Calculated properties

amorphous Si$_{3}$N$_{4}$ with surface densities of 4.3 NH$_{2}$ and 4.3 NH per nm², reaction [C3H6Cl2Si]H* + RuO4 → [C3H6Cl2Si]ORuO2(OH)* at a full inhibitor layer of trichloro(propyl)silane (bound by Si(nPr)Cl3 + H* → SiC3H7Cl2* + HCl; 2.6 per nm²), less one molecule per cell,, lateral cell area: 1.16 nm²
functional: rev-vdW-DF2//r²SCAN+rVV10
remark: not checked against measurements; its edge-sharing tetrahedra may be unusually reactive; one patch of a glass that a learned potential made; the slab has a lower form
reaction energy (from the separated reactants to the adsorbed products): -0.75 eV

clean Si(100)-p(2×2) surface with asymmetric dimers, C atom (in C2H6N; bonded to 3 H and N; one of 2 alike) of reacted SiH(NMe2)3 (split into C4H13N2Si (on Si) and C2H6N (on Si)), θ = 0.85 nm⁻²
functional: PBEsol ΔSCF on r²SCAN+rVV10 geometries
remark: its lab check passed, but had no case like this; other products may be lower
core-level C 1s binding energy (from the vacuum level of the adsorbate-free surface, calibrated to one measured line): 290.57 eV

oxygen–zirconium neutral-atom pair in isolation, lowest of the calculated electronic states
functional: scalar-relativistic r²SCAN
highest occupied orbital energy (0.15 Å apart): -4.89 eV
highest occupied orbital energy (0.2 Å apart): -4.87 eV
highest occupied orbital energy (0.25 Å apart): -4.33 eV
highest occupied orbital energy (0.3 Å apart): -3.80 eV
highest occupied orbital energy (0.35 Å apart): -3.43 eV
highest occupied orbital energy (0.4 Å apart): -3.28 eV

polar Pca2₁ phase of Hf$_{0.5}$Zr$_{0.5}$O$_{2}$ with 6.25 cat.% Ga and compensating vacancies on 1.56% of O sites, (111)-oriented film at -1% epitaxial strain, biaxial, one Hf$_{15}$Zr$_{15}$Ga$_{2}$O$_{63}$ special quasirandom structure, uniform switching in which polar layers become spacers and vice versa
functional: DFT-LDA
remark: the same calculation in r2SCAN+rVV10 missed its lab check; real films switch at far lower fields
intrinsic coercive field from the path's steepest slope (forward): 6.0 MV/cm
intrinsic coercive field from the path's steepest slope (backward): 5.4 MV/cm

amorphous In-Ga-Zn oxide (In:Ga:Zn = 4:2:3), O atom (bonded to 1 Ga and 2 Zn; 2.65 Å from the defect) at interstitial H (charge +1; as a hydroxyl; nearest metals Zn at 2.4 Å, Zn at 2.5 Å, Ga at 2.6 Å, In at 2.7 Å and In at 2.8 Å)
functional: LAK on r²SCAN geometries
remark: such values missed their lab check; a learned potential made the glass
quadrupole coupling C_Q of ¹⁷O: 4.05 MHz

a-Al$_{2}$O$_{3}$ slab with 7.2 surface OH per nm², reaction BuPO3H2 → O2P(OH)Bu* + H* (by O-H scission; BuPO3H2 = butylphosphonic acid), surface cell area 1.11 nm², p = 10 Pa
functional: transition-state theory on optB88-vdW//r²SCAN+rVV10
remark: r2SCAN+rVV10 missed its lab check on sticking probabilities; one patch of a glass that a learned potential made; other bonds change too; the slab has a lower form; with estimated vibrations
log10 of the rate constant of the reaction from the adsorbed state in s⁻¹ (250 °C): 7.1

reaction Rh(acac)(cod)* → Rh(cyclo[CH2CH2CHCHCH2CHCHCH])(acac)* + H* on Rh(111) precovered with 3.8 NH per nm², 1.57 nm² cell, acac: acetylacetonate, cod: 1,5-cyclooctadiene
functional: harmonic transition-state theory on optB88-vdW//rev-vdW-DF2
remark: the same calculation in rev-vdW-DF2 missed its lab check on clean surfaces' barriers; any barrier to entering the layer is left out; may be too fast, as any rise to the separated fragments isn't counted
log10 of the reaction probability per collision from the gas (300 °C, if the layer doesn't block it): 0.0

a-SiO$_{2}$ slab with 4.1 surface OH per nm², reaction O-[C6H15Si]* + MoO2Cl2 → O-MoOCl2(O[C6H15Si])* at a full inhibitor layer of butyl(dimethylamino)dimethylsilane (bound by SiMe2(nBu)(NMe2) + H* → SiC6H15* + C2H7N; 2.1 per nm²), lateral cell area: 1.45 nm²
functional: r²SCAN+rVV10
remark: one patch of a glass that a learned potential made; the slab has a lower form
Bader charge of the reacting Si atom at the transition state: 2.94 e
Bader charge of the reacting Mo atom at the transition state: 2.59 e

the reaction AlHF* → AlH* + F* on Al-terminated RuAl(100)
functional: optB88-vdW//rev-vdW-DF2
remark: this method puts whole depositions too far uphill
reaction energy (each species adsorbed separately): 0.27 eV

AlN, Al-on-N antisite, charge 0, spin 1, about C3v symmetry, nucleus: N with 4 Al at 1.87 to 1.92 Å, 3.17 Å from the atom with the most spin, mean of 6 alike
functional: HSE
isotropic ¹⁴N hyperfine coupling a: 8.82 MHz
axial ¹⁴N hyperfine coupling b (A∥ = a + 2b): 1.56 MHz
net spin on the atom (in its Voronoi cell): 0.063 electrons
net s spin on the atom (in its PAW sphere): 0.006 electrons
net p spin on the atom (in its PAW sphere): 0.038 electrons

rutile-type TiO$_{2}$ with 2 substitutional Al on the Ti sublattice and 2 interstitial H per 8-formula-unit cell, most stable configuration found, fully relaxed cell, P1 symmetry, parent rutile axes a ≤ b, monodomain response at 0 K and fixed strain
functional: GGA-PBEsol
remark: the same calculation in r2SCAN+rVV10 missed its lab check; undoped rutile TiO2 comes out much too soft
permittivity between fields of ±1 MV/cm (along c): 83.7
polarization induced by 1 MV/cm (along c, in the stiffer sense): 7.19 μC/cm²
energy density stored at 1 MV/cm (along c, in the stiffer sense): 3.52 J/cm³
polarization induced by 1 MV/cm (along c, in the softer sense): 7.45 μC/cm²
energy density stored at 1 MV/cm (along c, in the softer sense): 3.70 J/cm³

a-InGaZnO (In:Ga:Zn = 1:3:2), O atom (of a hydroxyl; neighbours Ga at 1.92 Å (which has 5 O), In at 2.18 Å (5 O); H at 0.980 Å; 0.98 Å from the defect) at interstitial H (charge +1; as a hydroxyl; nearest metals Ga at 2.5 Å, In at 2.6 Å, Zn at 2.7 Å, Ga at 2.9 Å and Ga at 3.3 Å)
functional: r²SCAN ΔSCF
remark: a learned potential made the glass; without the cell's charged background, about 0.2 eV higher per unit of positive charge
core-level O 1s binding-energy shift (relative to its element's mean in the defect-free film): 1.25 eV

gas-phase reaction MoOCl4 + HOSiH2OSiH2OH → Mo(OSiH2OSiH2OH)(OH)Cl4, second reactant: a molecular model of a pair of neighbouring silanols; surface modeled: silica
functional: PW6B95-D3(BJ)//ωB97X-D3(BJ) (ωB97X-V for some structures)
remark: not checked against measurements; a proton relay through the neighboring OH wasn't searched, and can be far lower
activation enthalpy at 298 K (from separated reactants, singlet path): 81.7 kJ/mol

surface reaction CNH_ads → NH_ads + C$_{ads}$ over Mo(321)
functional: rev-vdW-DF2
remark: not checked against measurements
reaction energy (each species adsorbed separately): -0.77 eV

amorphous InGaZnO4, O atom (neighbours Ga at 1.89 Å (which has 4 O), Ga at 2.05 Å (5 O), In at 2.32 Å (5 O), In at 2.35 Å (5 O); 2.8 Å from the defect) at an O vacancy (charge 0; the missing O was bonded to 3 In and 1 Zn; nearest metals Zn at 1.6 Å, In at 1.6 Å, In at 2.3 Å, In at 2.5 Å and Ga at 3.6 Å), 1 eV broadening, energy scale calibrated to ZnO's measured peak
functional: LAK with a full core hole on r²SCAN geometries
remark: such values missed their lab check; a learned potential made the glass
onset of the O K-edge absorption (where the cross-section reaches 0.25 Mb): 531.71 eV
centroid of the O K-edge absorption (over 528 to 548 eV): 538.47 eV
peak energy of the O K-edge absorption (1st of 2 peaks): 535.1 eV
peak energy of the O K-edge absorption (2nd of 2 peaks): 537.8 eV

3C-CSi (F-43m), Pd interstitial, at the chemical-potential limit giving the lowest formation energy, Δμ(Pd) = -0.73 eV (elemental reference)
functional: r²SCAN with HSE06 band edges
remark: a lower state may be missing; the defect may not keep this charge in a larger cell; an unsure finite-size correction; not checked against measurements
formation energy with Fermi level at valence band top (charge +3): 7.55 eV